Computed values

Formula & System & Functional & Remark & Internuclear distance of the cobalt-hydrogen bond [Å] & d_min(Co–Si) [Å] & Maximum bond distance r_max(Co–Si) [Å] & d(Co–C_ads) [Å] \\
\hline
clean Si-Co-Si trilayer-terminated CoSi₂(111) & surface Co atom (bonded to H and 7 Si, and to C of the adsorbate; 0.4 Å below the adsorbate-free surface's top heavy atom) beside intact adsorbed NiCp2, surface concentration Γ = 0.91 nm⁻² & r2SCAN+rVV10 & partly dissociated, with a bond stretched by over 18% & 1.70 & 2.28 & 2.42 & 2.19 \\